Within PBE, MgCdSn2Se4 in Cmmm (+1.6% [001] uniaxial strain) is found to have a density of states within about 0.2 eV of the Fermi level of 0.148 states/eV per atom, an energy relative to the unstrained cell of 1.053 meV/atom and a uniaxial stress, positive in tension of 0.915 GPa.

Within SevenNet-0 (machine-learned potential), W2MoGeSi5 in Cm (remark: without LO-TO splitting) is found to have a top optical phonon of 344 cm-1.

BiAsSb6Se12 in Pm (+0.5% biaxial strain parallel to (001)) was studied in PBE+D3(BJ), where its volume equals 26.1 Å³/atom.

Within HSE06@PBE, hexagonal GeSb4Te7 (-1.2% biaxial strain parallel to (0001)) (remark: doubtful: the step to a band edge, which was taken from another method's bands, may not hold here) is found to have a calculated smallest direct gap of 0.368 eV.

Within PBEsol+D3(BJ), InGaPSb in Pmm2 is found to have a volume of 26.0 Å³/atom.

Within LDA, W2AuAl5 in P4/mmm (under an applied pressure of 5 GPa) is found to have a volume of 14.6 Å³/atom.

Li4AlTaO6 in Amm2 (+3% biaxial strain in the (100) plane, other dimensions held) was studied in PBEsol, where its mean electron mass equals 1.52 m_e.

Si4CGe3 in Amm2 (-1.6% [010] uniaxial strain) was studied in PBE+D3(BJ) (remark: doubtful), where its density of states within about 0.2 eV of the Fermi level equals 0.108 states/eV per atom.